HSE06 ΔSCF on r2SCAN+rVV10 geometries run on bare amorphous InGaZnO4, surface Ga atom (bonded to H and 3 O; 1.9 Å below the adsorbate-free surface's top heavy atom) beside reacted SiH3(NMe2) (split into C2H8NSi (on O and Zn) and H (on Ga)), coverage 0.86 per nm² (remark: its lab check passed, but had no case like this; one small patch, and a learned potential made the glass; its calibration, in a metal, may not carry over; other products may be lower) finished: Ga 2p3/2 core-level binding energy (CLBE, from the surface's pre-adsorption vacuum level, aligned to one measured peak) = 1123.03 eV
PBEsol ΔSCF on r2SCAN+rVV10 geometries run on bare GaN(10-10), surface Ga atom (bonded to 3 N, and to C of the adsorbate; 0.2 Å above the adsorbate-free surface's top heavy atom) beside reacted InMe3 (split into CH3In (on Ga and N), CH3 (on N) and CH3 (on Ga)), coverage 1.01 per nm² (remark: its lab check passed, but had no case like this; its calibration, in a metal, may not carry over; other products may be lower) finished: Ga 2p3/2 core-level binding energy (CLBE, from the surface's pre-adsorption vacuum level, aligned to one measured peak) = 1120.99 eV